Simulation summary

According to r2SCAN, the (10-10) Cu2FeAlO4 surface (space group No. 164) (thickness t = 4.9 Å) has a specific surface energy of 0.85 J m⁻².

At the LDA level, the (100) Al2TeSe4 surface (space group No. 87) (thickness t = 11.2 Å) (remark: doubtful: it includes the strain energy of another functional's geometry) shows a specific surface energy of 0.34 J m⁻².

According to LDA, the (001) Ca2MgS3 surface (space group No. 71) (thickness t = 11.6 Å) (remark: doubtful: it includes the strain energy of another functional's geometry) has a specific surface energy of 1.05 J m⁻².

At the PBEsol level, the (110) RuNi2Cu2Al5 surface (space group No. 123) (thickness t = 4.2 Å) shows a specific surface energy of 1.76 J m⁻².

At the MACE-MPA-0 (machine-learned potential) level, the (010) W4Mo4Cr surface (space group No. 69) (thickness t = 14.0 Å) shows a specific surface energy of 3.41 J m⁻².

At the PBEsol level, the (100) Nb2RhCo2 surface (space group No. 127) (thickness t = 10.1 Å) shows a specific surface energy of 2.97 J m⁻².

According to PBEsol, the (11-20) K2PdNiH6 surface (space group No. 164) (thickness t = 11.2 Å) has a specific surface energy of 0.33 J m⁻².

According to HISS, the (110) Pt5Al surface (space group No. 12) (thickness t = 10.9 Å) (remark: doubtful: it includes the strain energy of another functional's geometry) has a specific surface energy of 1.98 J m⁻².

According to SevenNet-0 (machine-learned potential), the (100) Ga3Al2P3Sb2 surface (space group No. 44) (thickness t = 4.0 Å) has a specific surface energy of 0.44 J m⁻².

According to PET-OMAD-S (machine-learned potential), the (11-20) Cs2Y2S3Te surface (space group No. 156) (thickness t = 10.3 Å) has a specific surface energy of 0.49 J m⁻².

According to r2SCAN, the (110) Fr2TlAlF6 surface (space group No. 225) (thickness t = 9.6 Å) has a specific surface energy of 0.33 J m⁻².

At the BEEF-vdW level, the (10-10) surface of MgSn5 (space group P-62m) (14.8 Å film) (remark: doubtful: it includes the strain energy of another functional's geometry) shows a specific surface energy of 0.30 J m⁻².

At the EAM (force field) level, the (110) surface of MoPt5Cu4 (space group P4/mmm) (7.8 Å film) shows a specific surface energy of 2.39 J m⁻².

At the r2SCAN+D4 level, the (010) surface of bismuth trioxide (Bi2O3) (space group No. 60) (thickness t = 5.2 Å) (remark: doubtful: it includes the strain energy of another functional's geometry) shows a specific surface energy of 0.37 J m⁻².

At the r2SCAN level, the (110) Zr4CoAg surface (space group No. 123) (thickness t = 6.8 Å) (remark: doubtful: it includes the strain energy of another functional's geometry) shows a specific surface energy of 1.80 J m⁻².

According to SevenNet-0 (machine-learned potential), the (010) Hf6VZn5 surface (space group No. 65) (thickness t = 20.8 Å) has a specific surface energy of 1.52 J m⁻².

At the LDA level, the (100) LaZnPO surface (space group No. 129) (thickness t = 12.0 Å) (remark: doubtful: it includes the strain energy of another functional's geometry) shows a specific surface energy of 1.05 J m⁻².

According to TM, the (110) TaCu2Al surface (space group No. 123) (thickness t = 10.1 Å) (remark: doubtful: it includes the strain energy of another functional's geometry) has a specific surface energy of 2.27 J m⁻².

According to PBEsol, the (001) Hf4TiC2N3 surface (space group No. 71) (thickness t = 7.9 Å) has a specific surface energy of 4.16 J m⁻².

According to HSE06, the (10-11) Ta6Ni7 surface (space group No. 166) (thickness t = 12.3 Å) (remark: doubtful: it includes the strain energy of another functional's geometry) has a specific surface energy of 2.89 J m⁻².

At the PBEsol level, the (110) CaYPt2 surface (space group No. 225) (thickness t = 4.9 Å) shows a specific surface energy of 0.94 J m⁻².

According to CHGNet 0.3.0 (machine-learned potential), the (11-20) NaCu4S4 surface (space group No. 164) (thickness t = 5.6 Å) has a specific surface energy of 0.22 J m⁻².

At the HSE06 level, the (100) CaAl4 surface (space group No. 139) (thickness t = 10.7 Å) (remark: doubtful: it includes the strain energy of another functional's geometry) shows a specific surface energy of 0.84 J m⁻².

At the PBEsol level, the (100) Zr2Co2Sn surface (space group No. 127) (thickness t = 14.2 Å) shows a specific surface energy of 1.96 J m⁻².

According to HSE06, the (101) Ba3Lu2O6 surface (space group No. 139) (thickness t = 4.2 Å) has a specific surface energy of 0.64 J m⁻².

According to PET-OMat-S (machine-learned potential), the (0001) surface of La2Se3 (space group R-3c) (13.0 Å film) has a specific surface energy of 0.23 J m⁻².

According to WC, the (11-20) surface of NiAg2Cu4 (space group R3m) (6.6 Å film) (remark: doubtful: it includes the strain energy of another functional's geometry) has a specific surface energy of 1.68 J m⁻².

According to PET-MAD-S 1.6 (machine-learned potential), the (100) surface of Cu2GeSe2Te (space group Imm2) (8.1 Å film) has a specific surface energy of 0.36 J m⁻².

At the r2SCAN level, the (001) PtPS surface (space group No. 198) (thickness t = 11.6 Å) shows a specific surface energy of 0.32 J m⁻².

At the r2SCAN+D3(BJ)-ATM level, the (100) Zr2PdH2 surface (space group No. 139) (thickness t = 9.5 Å) shows a specific surface energy of 2.01 J m⁻².

According to r2SCAN, the (10-10) CrRu3 surface (space group No. 194) (thickness t = 11.5 Å) (remark: doubtful: the cells may be in different spin or electronic states, so their differences needn't come from the stated change) has a specific surface energy of 2.67 J m⁻².

At the rev-vdW-DF2 level, the (010) TaRh2 surface (space group No. 65) (thickness t = 17.9 Å) (remark: doubtful: it includes the strain energy of another functional's geometry) shows a specific surface energy of 2.92 J m⁻².